First-principles data

Crystal & Space group & Method & Remark & Theoretical bandgap energy [eV] & observed \\
\hline
disodium disilicate & Ccc2 & DD-r²SCANH & - & 9.00 & - \\
Ba$_3$Tb$_2$O$_5$Cl$_2$ & I4/mmm & r²SCAN & 4f levels left out & 4.02 & - \\
Pb$_2$Th$_5$O$_{12}$ (lead thorium oxide) & C2/m & r²SCAN & - & 2.91 & - \\
Ba$_2$YAlSe$_5$ (barium yttrium aluminum selenide) & P2$_1$/m & HSE06 & - & 1.87 & - \\
Ba$_3$Cd$_2$O$_4$Br$_2$ & I4/mmm & HSE06 & - & 1.11 & - \\
Tl$_5$Tm$_2$Bi$_3$Te$_{10}$ (thallium thulium bismuth telluride) & C2/m & HSE06 & 4f levels left out & 0.92 & - \\
Ca$_2$HgGe (calcium mercury germanide) & Fm$\bar{3}$m & HSE06 & - & 0.05 & - \\
calcium zirconium trioxide & R$\bar{3}$ & HSE06 & - & 6.52 & - \\
ZnF2 & Pa-3 & G0W0 with spin-orbit coupling & - & 7.79 & ZnF2 (P42/mnm): band gap = 7.0 eV \\
thorium orthogermanate & I4$_1$/amd & HSE06 & - & 5.84 & - \\
intermetallic CsSrBi & F$\bar{4}$3m & HSE06 & - & 0.86 & - \\
RbBa$_2$(N$_3$)$_5$ & P2/c & r²SCAN & - & 4.27 & - \\